Computed values

Rb2NaCoF6 (space group Fm-3m, no. 225), (110) surface, d_slab = 6.1 Å | revPBE (remark: doubtful: the cell isn't fully relaxed) | specific surface energy 0.36 J/m2
ZnGeN2 (space group P3m1, no. 156), (11-20) surface, d_slab = 9.6 Å | GGA-PBE | specific surface energy 1.03 J/m2